First-principles data

r2SCAN predicts that Cr3WHf2 (space group R-3m) has a density of states within about 0.4 eV of the Fermi level of 0.591 states/eV per atom.
PBEsol gives a (11-20) slab of Ga2In3PSb4 (space group R3m) (film thickness 8.8 Å) an electron affinity of 3.99 eV.
r2SCAN gives La3PS2 (space group C2/m) a volume of 26.3 Å³ per atom.
PBEsol gives a (0001) slab of PtRh2 (space group P-3m1) (film thickness 19.9 Å) a work function of 5.37 eV.